Computed values

t-phase ZrO2 (space group P42/nmc) with 12.5 cation% Al and 12.5 cation% Ta, σ = 0, single SQS configuration, Zr24Al4Ta4O64 by LDA (remark: the same calculation in r2SCAN+rVV10 missed its lab check; the tetragonal cell is distorted, and is tetragonal only on average; the cell is held, and may deform if free) -> direction-averaged clamped-strain static permittivity 41.2, lowest principal clamped static permittivity ε^S 21.9, intermediate principal value of the clamped static dielectric tensor 48.1, greatest principal value of the static relative permittivity tensor at zero strain change 53.5
polar Pca2₁ Hf0.5Zr0.5O2 containing Mn on 9.38% of cation sites together with compensating O-site vacancies on 4.69% of O sites, σ = 0, single SQS configuration, Zr15Hf14Mn3O61 by HSE06 -> direction-averaged clamped-strain static permittivity 24.5, static dielectric constant for E ∥ a (long axis), clamped cell 20.5, strain-clamped static dielectric constant εbb 24.6, ε33^S (static, polar axis c) 28.5
P21/c monoclinic phase of ZrO2 with Nd dopants at 18.8% of cation sites and charge-neutralizing O vacancies at 4.69% of sites, σ = 0, single SQS configuration, Zr26Nd6O61 by r2SCAN -> direction-averaged clamped-strain static permittivity 21.1, lowest principal clamped static permittivity ε^S 18.5, intermediate principal value of the clamped static dielectric tensor 21.5, greatest principal value of the static relative permittivity tensor at zero strain change 23.4
rock-salt-structured MgO with Mg-site Be substitution (1 in 16 f.u.), film with 0% equibiaxial strain in the (001) plane, R3m symmetry, axes apc ≤ bpc, monodomain, cell fully clamped, 0 K by LDA (remark: the same calculation in r2SCAN+rVV10 missed its lab check; r2SCAN+rVV10 misses the rise in permittivity seen in real (Be,Mg)O films) -> avg. static dielectric constant κ 9.96, total (electronic + ionic) out-of-plane dielectric constant 9.96, static εr (E ∥ a) 9.96, static dielectric constant along b 9.96, static dielectric constant along c 9.96